First-principles data

HSE06 with spin–orbit coupling predicts that La4YN5 (I4) has a undoped Seebeck coefficient with scattering by density of states (600 K) of -750 μV/K and a undoped Seebeck coefficient with scattering by density of states (900 K) of -533 μV/K.

r2SCAN predicts that glassy zirconium-copper (51 at.% Zr and 49 at.% Cu) (remark: a learned potential made the glass; the density missed its lab check) has a Young's modulus of 63.295 GPa, a mean coordination by solid-angle shells of 12.090 and a mean bond length by solid-angle shells of 2.912 Å.

HSE06 predicts that a Sr-for-Zr substitution paired with a Cl-for-O substitution in monoclinic zirconia (P21/c) (remark: Cl_O–Sr_Zr(+1) is lower with its parts further apart; Cl_O–Sr_Zr(+2) is lower with its parts further apart) has a metastable transition level above valence band (+2/+1) of 0.51 eV and a metastable transition level below conduction band (+2/+1) of 4.78 eV.

r2SCAN predicts that HfRhIrGa (I-4m2) has a field gradient Vzz (Ir) of 9.86 ×10²¹ V/m², a field gradient's asymmetry (Ir) of 0.00, a quadrupole coupling size (Ir) of 195 MHz and a highest NQR line (Ir) of 97.3 MHz.